Computed values

DFT (PBEsol) run on thallium arsenic selenide in R3m finished: ΔH_f = -0.3 eV/atom
DFT (PBE) run on Al5Co2MnPtNi in Pm (remark: doubtful: it includes the strain energy of another functional's geometry) finished: ΔH_f = -0.6 eV/atom
PET-OMAD-S+D3(BJ) (machine-learned potential) run on InGa2P3 in P3m1 finished: ΔH_f = -0.3 eV/atom
DFT (PBEsol) run on Y6ScGaN8 in C2/m (remark: doubtful: it includes the strain energy of another functional's geometry) finished: ΔH_f = -1.7 eV/atom
PBE+D3(BJ) run on TaWS4 in Cm finished: ΔH_f = -1.1 eV/atom
PET-OMat-S (machine-learned potential) run on Ba4HgSnS6 in P-3m1 finished: ΔH_f = -1.4 eV/atom
DFT (PBEsol) run on Nb6WC2P5 in P3m1 finished: ΔH_f = -0.7 eV/atom
MS2 run on Pb2BiNbO6 in P4/mmm (remark: doubtful: it includes the strain energy of another functional's geometry) finished: ΔH_f = -1.5 eV/atom